Compound; Space group; Method; Bulk modulus [GPa]
Cr2AgS4; C2/m, No. 12; DFT-PBEsol; 68
Ni6Ge2Si; P-62m, No. 189; DFT-PBEsol; 187